Computed values

At the PBEsol level, the band of the Si-O stretch of OH bonded to Si (one mode per cell) at the reacting site after the step O-H* + Hf(NEtMe)4 → O-Hf(NEtMe)3* + HNEtMe on Si(100)-(2×1), with one OH and one H on each dimer, and every OH on the same side of the row (1.2 nm² cell) (remark: not checked against measurements; the product may have lower forms) shows a surface-normal component of the infrared intensity per cell of 11 km/mol.
According to PBEsol, the band of the symmetric C-H stretch of CH3 bonded to Si (one mode per cell) at the reacting site after the step O-H* + SiMe2(NMe2)2 → O-SiMe(NMe2)2* + CH4 on alpha-cristobalite SiO2 (101) surface carrying 4.9 × 10¹⁴ single silanols/cm² (lateral cell size 1.6 nm²) (remark: not checked against measurements; the product may have lower forms) has a surface-normal component of the infrared intensity per cell of 1.5 km/mol.